DFT results

| compound | space group | case | theory | remark | surface energy per unit area [J/m²] |
|---|---|---|---|---|---|
| ordered In0.5Al0.5Sb (0 1 0) | No. 8 | 5.6-Å-thick slab | r2SCAN+D3(BJ) | doubtful: it includes the strain energy of another functional's geometry | 0.36 |
| Ti3GeC (1 1 0) | No. 63 | 12.1-Å-thick slab | r2SCAN | - | 2.58 |